| formula | case | method | remark | lattice constant along the armchair direction [angstrom] | zigzag lattice parameter azz [angstrom] | distance between the top and bottom atomic planes [angstrom] | polar cation displacement along the armchair direction [angstrom] | in-plane component of the 2D polarization [pC/m] | cation effective charge over the full polar displacement [e] |
|---|---|---|---|---|---|---|---|---|---|
| 1L-SnS (SnS-type) | at +4% strain along the zigzag axis with the other axis held, relaxed from a polar start | r²SCAN | not checked against measurements | 4.485 | 4.104 | 2.88 | 0.540 | 364 | 3.9 |
| an SnS-type monolayer of GeSe | at +2% strain along the zigzag axis with the other axis held, relaxed from a polar start | PBEsol | not checked against measurements | 4.071 | 4.022 | 2.62 | 0.260 | 277 | 5.4 |
| monolayer GeS (SnS type) | at +4% strain along the armchair axis with the other axis held, relaxed from a polar start | PBEsol | not checked against measurements | 4.193 | 3.736 | 2.45 | 0.446 | 413 | 4.5 |
| an SnS-type monolayer of SnTe | at -1% biaxial strain, relaxed from a polar start | r²SCAN+rVV10 | not checked against measurements | 4.559 | 4.456 | 3.08 | 0.168 | 187 | 7.1 |